First-principles data

formula	symmetry	system	method	transition level above valence band (+1/0) [eV]	transition level below conduction band (+1/0) [eV]
4H-SiC	P6_3mc	pair made of a substitutional Sc impurity at the Si site and a substitutional As impurity at the Si site, at the h site of Si and the k site of Si, spin moment 1 μB in charge state +1 and 0 μB in charge state 0	DFT-HSE06	0.21	2.93